First-principles data

When Co₂Cu₄AgAl (Pmm2) is calculated with BEEF-vdW (remark: doubtful: it includes the strain energy of another functional's geometry), the heat of formation is 0.08 eV atom⁻¹. We ran SevenNet-l3i5 (machine-learned potential) on Sr₄Cu₄SOSe₂F₄ (I4mm) and found that its heat of formation is -2.05 eV atom⁻¹. We ran HSE06 on Mg₈ScPt₆ (R3̄) (remark: doubtful: it includes the strain energy of another functional's geometry) and found that its heat of formation is -0.85 eV atom⁻¹. We ran rev-vdW-DF2 on RhSeI (P2₁/m) and found that its heat of formation is -0.48 eV atom⁻¹. We ran r2SCAN on Sr2Pd6CuAg3 (P-6m2) and found that its heat of formation is -0.36 eV atom⁻¹. We ran HSE06 on ScTi₃In₃ (P6₃/m) (remark: doubtful: it includes the strain energy of another functional's geometry) and found that its heat of formation is -0.21 eV atom⁻¹. When Ca₂AuGa (Fm3̄m) is calculated with HSE06 (remark: doubtful: it includes the strain energy of another functional's geometry), the heat of formation is -0.53 eV atom⁻¹. When W₈Cr (I4/mmm) is calculated with r2SCAN, the heat of formation is 0.06 eV atom⁻¹.